DFT-r2SCAN predicts that Fe₄CoPd₂Ni (P4/mmm) has a calculated band gap of 0.00 eV. rVV10 gives C₁₆Co₂F₂₄Se₈ (P1̄) a net moment of 0.04 μB per atom. optB88-vdW predicts that ordered Cs₀.₅Rb₁.₅PBr₅ (Pmm2) has a hole mass (harmonic mean over directions) of 1.994 m_e. DFT (LDA) predicts that Na2FeGeS4 (C2) (spins 120° spiral) has a largest spin moment on one atom of 3.140 μB and an energy relative to the parallel start of 1.221 meV per Fe atom. SevenNet-0 (machine-learned potential) predicts that InP3N4 (Cm) (remark: doubtful: it relaxed to a cell whose proportions differ from the given one's by over 8%) has a volume of 13.1 Å³ per atom. MACE-MPA-0 (machine-learned potential) predicts that BaPdSe₃ (P6₃/mmc) (remark: without LO-TO splitting) has a top optical phonon of 206 cm⁻¹. DFT-r2SCAN predicts that ordered In₀.₅Ga₀.₅P₀.₅Sb₀.₅ (P3m1) has a density of states within about 0.2 eV of the Fermi level of 0.111 states/eV per atom. DFT-r2SCAN gives Sc2AgCu2 (I4/mmm) (remark: doubtful: the k-mesh, or the interpolation on it, may be too coarse) a lattice constant a of 3.298 Å and a lattice constant c of 15.54 Å. DFT (LDA) gives MoVS2Se2 (P-6m2) a net moment of 0.07 μB per atom. MS-PBEl predicts that B7Bi3As2Sb2 (R3m) has a calculated smallest direct gap of 0.469 eV. PET-OMat-S (machine-learned potential) gives Tl2TeCl4I2 (I4/m) a shear modulus (Hill average) of 3.54 GPa, a Young's modulus (Hill average) of 9.18 GPa, an elastic constant C11 of 11.36 GPa, an elastic constant C12 of 3.10 GPa, an elastic constant C13 of 6.22 GPa and an elastic constant C33 of 18.49 GPa. N12 predicts that wurtzite ZnTe (P63mc) (-0.8% biaxial strain in the (10-10) plane) has a mean electron mass of 0.09 electron masses. As measured, unstrained ZnTe (F-43m) has an electron mass of 0.12 m_e (weighted average over directions). DFT-r2SCAN predicts that cesium uranyl chloride (C2/m) (+3% equibiaxial strain in (010)) has a lowest optical phonon at the zone centre (negative if imaginary) of 29.67 cm⁻¹, a mean electronic relative permittivity of 2.691 and a long-wavelength refractive index (mean over directions) of 1.641. In the lab, unstrained Cs2UO2Cl4 (C2/m) shows a refractive index of 1.614 (at 589 nm, least principal value). r2SCAN+SOC predicts that TlCuGa₂Te₄ (I4̄2m) (remark: doubtful: it includes the strain energy of another functional's geometry) has an energy of formation of -0.17 eV per atom. DFT-r2SCAN gives Hf2InTe4 (P2/m) a density of states within about 0.2 eV of the Fermi level of 0.390 states/eV per atom, a shear modulus (Hill average) of 17.02 GPa, a Young's modulus (Hill average) of 42.05 GPa, a Poisson's ratio (Hill average) of 0.235, a longitudinal speed of sound in a polycrystal of 2.674 km/s and a transverse speed of sound in a polycrystal of 1.573 km/s. DFT-HSE06 predicts that mercury telluride (P6₃/mmc) (remark: doubtful: it includes the strain energy of another functional's geometry) has an energy of formation of -0.10 eV per atom. When HgTe (F-43m) is measured, the formation enthalpy is -33.9 kJ/mol (298 K).